{"compound": "I loss from TiI₄* to form TiI₃* and I* on the Si-terminated (111) facet of C54-type TiSi₂ already bearing 17.6 Ti adatoms per nm²", "system": "1.36 nm² cell", "method": "RPBE//rev-vdW-DF2", "remark": "the clean surface's value is doubtful", "ΔETS relative to the clean surface (gas-phase reference for both) [eV]": -4.68}
{"compound": "the reaction Mo(C6H6)2* → Mo(cyclo[CCHCHCHCHCH])(C6H6)* + H* on Mo(110) precovered with 9.1 NH per nm²", "system": "1.75 nm² cell", "method": "rev-vdW-DF2", "remark": "this method missed its lab check on clean surfaces' barriers; the barrier may be too high, as the path starts above the reactants' lowest state; the layer rearranges into a higher form than its reference, and a lower one may exist", "ΔETS relative to the clean surface (gas-phase reference for both) [eV]": 0.92}
{"compound": "the reaction SiH2I2* → SiH2I* + I* on Si-terminated PtSi(011) (axes b < a < c) precovered with 6.3 Cl per nm²", "system": "1.58 nm² cell", "method": "r2SCAN+rVV10//rev-vdW-DF2", "remark": "the same calculation in rev-vdW-DF2 missed its lab check on clean surfaces' barriers; the barrier may be too high, as the path starts above the reactants' lowest state; the layer rearranges into a higher form than its reference, and a lower one may exist; it binds differently on the clean surface", "ΔETS relative to the clean surface (gas-phase reference for both) [eV]": 1.69}
{"compound": "dissociation of adsorbed N₂ into 2 adsorbed N atoms on Rh(111) at an O precoverage of 9.9 nm⁻²", "system": "1.01 nm² cell", "method": "rev-vdW-DF2", "remark": "this method missed its lab check on clean surfaces' barriers; the barrier may be too high, as the path starts above the reactants' lowest state; the layer rearranges into a higher form than its reference, and a lower one may exist; the search may have missed a lower arrangement of the layer; it binds differently on the clean surface", "ΔETS relative to the clean surface (gas-phase reference for both) [eV]": 2.08}
{"compound": "Ni(CO)₄* → Ni(CO)₃* + CO* on the Al/Ni-terminated NiAl(110) surface with 12.8 preadsorbed Al atoms/nm²", "system": "0.94 nm² cell", "method": "RPBE//rev-vdW-DF2", "remark": "the saddle has no imaginary mode on a rigid slab; the surface itself rearranges; it binds differently on the clean surface", "ΔETS relative to the clean surface (gas-phase reference for both) [eV]": 0.76}
{"compound": "reaction Ru(chd)(CO)3* + O* → Ru(cyclo[CH2CHCHCHCHCH])(CO)3* + OH* on Ru(0001) precovered with 7.5 O per nm²", "system": "1.59 nm² cell, chd: 1,3-cyclohexadiene", "method": "RPBE//rev-vdW-DF2", "remark": "the clean surface's cell may differ in width", "ΔETS relative to the clean surface (gas-phase reference for both) [eV]": 1.68}
{"compound": "Co(CO)₃(NO)_ad → Co(CO)₃_ad + NO_ad on O-precovered CoSi₂(111) (Si-term., 2.7 O_ad/nm²)", "system": "1.12 nm² cell", "method": "RPBE//rev-vdW-DF2", "remark": "the surface itself rearranges; the clean surface's value is doubtful; DFT didn't follow the whole path", "ΔETS relative to the clean surface (gas-phase reference for both) [eV]": 0.30}
{"compound": "the reaction NH3* → NH2* + H* on Ir(111) precovered with 1.9 acac per nm²", "system": "1.61 nm² cell, acac: acetylacetonate", "method": "rev-vdW-DF2", "remark": "this method missed its lab check on clean surfaces' barriers; the clean surface's cell may differ in width", "ΔETS relative to the clean surface (gas-phase reference for both) [eV]": -0.07}
{"compound": "reaction Cu(hfac)(vtms)* → Cu(hfac)* + vtms* on Al-terminated θ-CuAl2(001) precovered with 15.9 Al per nm²", "system": "1.83 nm² cell, hfac: hexafluoroacetylacetonate, vtms: vinyltrimethylsilane, SiC5H12", "method": "r2SCAN+rVV10//rev-vdW-DF2", "remark": "the same calculation in rev-vdW-DF2 missed its lab check on clean surfaces' barriers; the surface itself rearranges; only an estimate, as no saddle converged; the clean surface's value is doubtful; further bonds break past the saddle; it binds differently on the clean surface", "ΔETS relative to the clean surface (gas-phase reference for both) [eV]": -0.37}
{"compound": "AlH(CH₃)₂* → Al(CH₃)₂* + H* on Al-precovered Al/Sc-terminated Al₃Sc(111) (16.4 Al/nm²)", "system": "1.16 nm² cell", "method": "r2SCAN+rVV10//rev-vdW-DF2", "remark": "the same calculation in rev-vdW-DF2 missed its lab check on clean surfaces' barriers; the barrier may be too high, as the path starts above the reactants' lowest state; counts from the reactant's rearranged layer; the clean surface was searched harder than the layer", "ΔETS relative to the clean surface (gas-phase reference for both) [eV]": 0.72}
{"compound": "reaction Ni(acac)2* → Ni(acac)* + acac* on Ni/Si-terminated NiSi(111) precovered with 1.3 acac per nm²", "system": "1.54 nm² cell, acac: acetylacetonate", "method": "r2SCAN+rVV10//rev-vdW-DF2", "remark": "the same calculation in rev-vdW-DF2 missed its lab check on clean surfaces' barriers; the saddle has no imaginary mode on a rigid slab; it binds differently on the clean surface; DFT didn't follow the whole path; the clean surface's value is doubtful", "ΔETS relative to the clean surface (gas-phase reference for both) [eV]": 1.38}
{"compound": "surface reaction SiH₃N(CH₃)₂_ad → SiH₂N(CH₃)₂_ad + H_ad on Si-terminated MoSi₂(112) (tetragonal phase) in the presence of 12.1 coadsorbed O per nm²", "system": "1.24 nm² cell", "method": "RPBE//rev-vdW-DF2", "remark": "the layer has a lower arrangement that the search missed; the surface itself rearranges; may include a further rebuilding of the surface; it binds differently on the clean surface", "ΔETS relative to the clean surface (gas-phase reference for both) [eV]": 0.67}